Calculated properties

Calculations on the Cu–Ge complex (Cu_i–Ge_Si) in silicon with HSE06 yield an E(+/0) - E_VBM of 1.04 eV and an E_CBM - E(+/0) of 0.10 eV.